Computed values

HInO2 in Pmn21, (100) surface, 5.0 Å film / r2SCAN / geometric slab thickness excluding atomic radii: 3.586 Å / smallest interatomic separation: 1.013 Å
titanium monosilicide (TiSi), (100)-oriented slab, roughly 7 angstroms thick / PBE / electronic density of states near the Fermi level (within about 0.2 eV): 0.724 states/eV per atom
rock salt yttrium mononitride, (001)-oriented surface, 7.4 Å slab / PBE / VBM depth below vacuum: 3.17 eV
NiGe in Pmmn, (010) surface, 8.4 Å film / PBEsol / workfunction: 4.54 eV
4H-tin(IV) sulfide in #186, P substituting for S (P_S) (site 2 of 2), 1-in-16 replacement / PBE+D3(BJ) (remark: doubtful) / total magnetization of the cell: 0.904 Bohr magnetons
ordered W0.5Mo0.5 in #74, (010)-oriented surface, 8.9 Å slab / PBEsol / surface formation energy: 3.35 J/m^2
fcc elemental silver, (111)-oriented surface, 9.4 Å slab / rev-vdW-DF2 (remark: doubtful: it includes the strain energy of another functional's geometry) / surface formation energy: 0.99 J/m^2; vs experimental value: Ag (Fm-3m): mean surface energy 1.14 J/m²
TiGa3 in #221, (111)-oriented surface, 9.1 Å slab / PBEsol / workfunction: 4.35 eV
perovskite BaZrS3 in Pnma, neutral S vacancy (next to 1 Zr), 40-atom cell / vdW-DF-C09 (remark: doubtful: the moment doesn't fit the electron count, so bands are partly filled on this k-mesh) / total magnetization of the cell: 0.684 Bohr magnetons / highest spin magnetic moment among all atomic sites: 0.253 Bohr magnetons
CsPt2Se3 in #166 / PBEsol / calculated widest DOS gap near the Fermi level EF: 1.053 eV / calculated energy gap between occupied and unoccupied states: 1.053 eV
zinc blende Si0.5Ge0.5 in #216, (110)-oriented surface, film thickness: 4.0 Å, termination: H / LDA / calculated minimum vertical band gap: 2.182 eV
SrAu2O4 in #88, neutral Au vacancy (V_Au), 28-atom supercell / optB88-vdW / total magnetization of the cell: 2.997 Bohr magnetons / highest spin magnetic moment among all atomic sites: 0.400 Bohr magnetons
In2SeS in R3m, sheet, 1 layer / optB88-vdW (remark: doubtful: it includes the strain energy of another functional's geometry) / E_form: -0.51 eV/atom
GaAl5N6 in P3m1, Mg substituting for Ga, 1 in 4 / PBEsol / unit-cell edge length a: 3.125 Å / lattice parameter c: 15.14 Å / mean distance between the dopant and its 4 nearest neighbours: 2.023 Å / per-atom volume change ΔV/V0: 0.504 %
rubidium hexafluoroantimonate (RbSbF6) in #148, (11-20)-oriented surface, 11.6 Å slab / r2SCAN+D3(BJ)-ATM / conduction band minimum below the vacuum level: 3.86 eV
Na2CaOF2 in P4/mmm, Cd substituting for Na, 1 in 8 / r2SCAN (remark: doubtful: it includes the strain energy of another functional's geometry) / ΔE_sub: 2.58 eV